Computed values

[DFT (PBEsol)] polar orthorhombic (Pca21) HfO2 with Si on 3.12% of the cation sites and Ti on 3.12% of the cation sites, stress-free, one quasi-random Hf30SiTiO64 cell (remark: not checked against measurements): unit-cell parameter a = 5.243 angstrom, lattice constant b = 4.995 angstrom, cell length c = 5.022 angstrom